Computed values

According to DFT-r2SCAN, Cr₅Ge₃ [I4/mcm] has a unit-cell parameter a of 9.737 Å and a lattice parameter c of 4.964 Å. In the lab, Cr5Ge3 (I4/mcm) shows a = 9.41, c = 4.78 Å (tetragonal).
At the DFT-PBE level, monoclinic GaTe [C2/m] shows a ΔHf of -0.37 eV per atom. Experimentally, GaTe (C2/m) has a formation enthalpy of -78 kJ/mol (298 K, calorimetry).